Calculated properties

| compound | space group | case | functional | theoretical minimum vertical band gap [eV] |
|---|---|---|---|---|
| Ga2SeS | P63mc | sheet, 1 layer | HSE06@PBE | 3.281 |